Simulation summary

- monoclinic hafnium dioxide (space group #14), nearest-neighbor In(Hf)–Nb(Hf) pair, N↑ − N↓ equivalent to 0 μB at q = 0 and 1 μB at q = -1: r2SCAN (remark: such barriers missed their lab check, and real ones can be far lower) Marcus barrier for electron capture in charge state 0 0.04 eV
- 4H-carborundum, nearest-neighbor Mg(Si)–H(i) pair, k configuration on the Si sublattice, M(q = 0) = 1 μ_B, M(q = -1) = 0 μ_B: DD-r2SCAN (remark: such barriers missed their lab check, and real ones can be far lower) ΔEb for h⁺ capture (Marcus), initial charge state -1 0.14 eV
- wurtzite aluminium nitride, Al(N) defect, N↑ − N↓ equivalent to 0 μB at q = +4 and 1 μB at q = +3: HISS (remark: the same atoms are lower as another defect; one charge is never the lowest (negative U); an unsure charge correction; one vibration describes it poorly; such barriers missed their lab check, and real ones can be far lower) Marcus barrier for electron capture in charge state +4 0.79 eV, classical barrier for hole capture at charge state +3 (configuration-coordinate diagram) 1.27 eV, ΔEb for h⁺ capture (Marcus), initial charge state +3 0.48 eV